Calculated properties

Q: What does DFT (r2SCAN) give for the MAX-phase InZr2N(10-10) surface?
A: The adsorption energy of H by r2SCAN is -0.727 eV.

Task: estimate the hybrid DFT (HSE06) result for Zr6Li2BCl15 (space group I4/mmm, tetragonal).
Answer: calculated least direct gap 1.90 eV and calculated band gap with spin-orbit coupling 1.73 eV

Task: estimate the DFT (r2SCAN) result for Pd5TbGe (space group P4/mmm, tetragonal).
Answer: formation energy -0.78 eV/atom

Task: estimate the hybrid DFT (HSE06) result for Zr2Se3S3 (space group Pm, monoclinic).
Answer: calculated least direct gap 1.35 eV

Q: What does r2SCAN+rVV10 give for RbHgI3 (space group P21/c)?
A: The bulk modulus is 12 GPa.

Task: estimate the HSE06+D3 result for BaSn2Cl6 (space group P21/c).
Answer: formation energy -1.76 eV/atom

Task: estimate the DFT (r2SCAN) result for the tungsten dichloride(100) surface (space group Cmce, orthorhombic).
Answer: ionization energy 6.87 eV

Q: What does r2SCAN+U+rVV10 give for pyrochlore Mn2Y2O7?
A: The bulk modulus is 210 GPa.